Computed values

Tl$_3$SbO$_3$ in R3m, No. 160 was studied in HSE06 with spin-orbit coupling, where its E$_g$^dir − E$_g$ (HSE06+SOC) equals 0.79 eV, its overall single-axis fraction of the VBM spin texture (HSE06) equals 46 % and its HSE06 VBM valley splitting equals 0.000 meV.
cesium hexachlorohafnate in P$\bar{3}$m1, No. 164 was studied in HSE06 with spin-orbit coupling, where its E$_g$^dir − E$_g$ (HSE06+SOC) equals 0.00 eV.
Within HSE06 with spin-orbit coupling, Al(SeH)Se in Pma2 is found to have an E$_g$^dir − E$_g$ (HSE06+SOC) of 0.08 eV, an overall single-axis fraction of the VBM spin texture (HSE06) of 100 % and a HSE06 VBM valley splitting of 0.000 meV.
PbAgSeBr in P3m1, No. 156 was studied in HSE06 with spin-orbit coupling, where its E$_g$^dir − E$_g$ (HSE06+SOC) equals 0.08 eV and its HSE06 VBM valley splitting equals 0.000 meV.
KBi3O4Cl2 in Amm2 was studied in HSE06 with spin-orbit coupling, where its E$_g$^dir − E$_g$ (HSE06+SOC) equals 0.29 eV and its HSE06 VBM valley splitting equals 44 meV.
Within HSE06 with spin-orbit coupling, diindium triselenide in C2, No. 5 is found to have an E$_g$^dir − E$_g$ (HSE06+SOC) of 0.51 eV and a HSE06 VBM valley splitting of 8 meV.
Within HSE06 with spin-orbit coupling, lead bismuth oxybromide in Amm2, No. 38 is found to have an E$_g$^dir − E$_g$ (HSE06+SOC) of 0.29 eV and a HSE06 VBM valley splitting of 66 meV.